Computed values

orthorhombic AuAgK$_{2}$Se$_{2}$ (space group Amm2)
functional: r²SCAN
cell volume per atom: 27 Å³/atom

CuCdHgAlSe4 (space group I-4)
functional: MACE-MPA-0 (machine-learned potential)
cell volume per atom: 26 Å³/atom

orthorhombic SnPd$_{7}$P$_{2}$ (space group Fmmm)
functional: GGA-PBEsol
remark: doubtful: it relaxed to a cell whose proportions differ from the given one's by over 8%
cell volume per atom: 15 Å³/atom

rhombohedral SnPd$_{4}$Ag (space group R3)
functional: r²SCAN
cell volume per atom: 16 Å³/atom

tetragonal Al$_{2}$PBi (space group I$\bar{4}$2d)
functional: PET-MAD-S 1.6 (machine-learned potential)
cell volume per atom: 26 Å³/atom

triclinic Sb$_{4}$As$_{2}$S$_{3}$Se$_{6}$ (space group P$\bar{1}$)
functional: r²SCAN+D3(BJ)
cell volume per atom: 25 Å³/atom

orthorhombic InAl$_{4}$P$_{2}$Sb$_{3}$ (space group Imm2)
functional: r²SCAN
cell volume per atom: 27 Å³/atom

Ba2ZrTaO6 (space group Fm-3m)
functional: GGA-PBEsol
cell volume per atom: 14 Å³/atom

GaPt3Ag12 (space group Im-3m)
functional: PET-MAD-S 1.6 (machine-learned potential)
cell volume per atom: 17 Å³/atom

hexagonal PtSrSb (space group P$\bar{6}$m2)
functional: r²SCAN
cell volume per atom: 27 Å³/atom

monoclinic Nb$_{2}$Mg$_{2}$O$_{7}$ (space group C2/m)
functional: GGA-PBEsol
cell volume per atom: 13 Å³/atom

XA-type CoFe$_{2}$Si
functional: r²SCAN+rVV10
cell volume per atom: 11 Å³/atom

Rb3NiO2 (space group P42/mnm)
functional: SevenNet-0 (machine-learned potential)
cell volume per atom: 25 Å³/atom

rhombohedral SnPd$_{2}$Ti$_{2}$ (space group R$\bar{3}$m)
functional: GGA-PBEsol
cell volume per atom: 16 Å³/atom

monoclinic strontium mononitride (SrN) (space group C2/m)
functional: GGA-PBEsol
cell volume per atom: 21 Å³/atom

hexagonal Hf$_{4}$C$_{2}$SiGe (space group P$\bar{6}$m2)
functional: r²SCAN
cell volume per atom: 16 Å³/atom